formula  symmetry  system  theory  remark  work function Φ [eV]
AlRu3Ta2 (101)  P4/mmm, tetragonal  film 8.8 angstroms in thickness  HSE06  -  3.6
RuAsSe  P21/c  (001) surface, 8.5 Å film  revTPSS  doubtful: a missing or small moment may come from starting with too little spin, or none  4.8
FeHf5Mn4 (101)  P4/mmm, tetragonal  film 12.2 angstroms in thickness  PBEsol  -  3.6
CoNiRu2 (11-20)  R-3m, rhombohedral  film 6.5 angstroms in thickness  r2SCAN  doubtful  4.5
Co2LaY (010)  Amm2, orthorhombic  film 4.0 angstroms in thickness  optB86b-vdW  doubtful  3.0
AuAgIn  I4mm  (110) surface, 10.1 Å film  r2SCAN  -  4.5
MgAl2B6  P6/mmm  (10-10) surface, 9.1 Å film  HSE06  doubtful  5.2
PdAu4Ag3  I4/mmm  (100) surface, 6.1 Å film  r²SCAN+SOC  -  4.8
In3Zn2  -  film, in (100) orientation,, ~11 Å thick, outermost In replaced by Ga  EV93  -  3.7
AgAuPdSn (110)  F-43m, cubic  film 13.8 angstroms in thickness  BEEF-vdW  -  4.7
C4CrMo3 (100)  Imm2, orthorhombic  film 7.1 angstroms in thickness  r2SCAN  -  4.3
Ir2PdSi2 (100)  P4/mbm, tetragonal  film 10.5 angstroms in thickness  mBEEF  -  5.2
Ru2SiTi  -  film, in (110) orientation,, ~15 Å thick, outermost Si replaced by Pb  PBEsol  -  4.2
CuInMgTi  -  film, in (110) orientation,, ~11 Å thick, outermost In replaced by Sn  PBEsol  -  4.1
CTi2 (100)  Pnma, orthorhombic  film 5.0 angstroms in thickness  LDA  doubtful  2.7
LaRhNiAl2  P4/nmm  (100) surface, 8.5 Å film  HSE06  -  3.7
Cu2MnNi (100)  I4/mmm, tetragonal  film 3.5 angstroms in thickness  HSE12s  -  3.9
YIrSn  Pnma  (001) surface, 11.9 Å film  HSE06  -  3.4
AuCuNi2 (110)  P4mm, tetragonal  film 7.7 angstroms in thickness  WC  -  4.8
AlCaCu (100)  Pnma, orthorhombic  film 3.5 angstroms in thickness  GAM  -  3.1
CuSb2U (100)  P4/nmm, tetragonal  film 8.6 angstroms in thickness  LDA  -  4.2
CN3Ti4 (110)  P2/c, monoclinic  film 7.6 angstroms in thickness  r2SCAN  -  2.7
Hf2Se4Te2Ti  Cm, monoclinic  nanosheet, 1-layer slab  rVV10  -  5.1
AuPd2Sn4 (110)  C2/m, monoclinic  film 11.2 angstroms in thickness  PBEsol  -  4.4
CrPt (101)  P4/mmm, tetragonal  film 8.7 angstroms in thickness  PBEsol  not the ground state; doubtful: the cells may be in different spin or electronic states, so their differences needn't come from the stated change  5.2
In2Mg4N (110)  I4_1/amd, tetragonal  film 6.2 angstroms in thickness  r²SCAN+rVV10  -  3.9
CoNi3Pt2 (11-20)  P3m1, trigonal  film 5.3 angstroms in thickness  r2SCAN  -  4.7
BaIrGa2  R-3m  (11-20) surface, 4.3 Å film  vdW-DF3-opt1  -  2.8
BaPdSn (110)  P2_13, cubic  film 10.0 angstroms in thickness  AM05  -  1.9
AlGe2Pt7 (100)  I4/mmm, tetragonal  film 4.0 angstroms in thickness  LDA  -  5.2
GeSnTe3 (010)  Ima2, orthorhombic  film 12.6 angstroms in thickness  LDA  -  4.8
YScPd4Sn2  R-3m  (11-20) surface, 6.9 Å film  r2SCAN  -  3.8